Calculated properties

Crystal; System; Method; Remark; Vibrational frequency of Cl in the fixed host (lower of two modes across the path) [cm⁻¹]; Vibrational frequency of Cl in the fixed host (higher of two modes across the path) [cm⁻¹]
TS for inward diffusion of Cl at Al-terminated Al3Ta(110); 1.4 Cl per nm², connecting the most stable surface site and the most stable site between 2.15 and 5 Å deep; rev-vdW-DF2; "rough, as the saddle is mainly a motion of other atoms; the saddle leads to a state with a displaced host atom"; 174; 325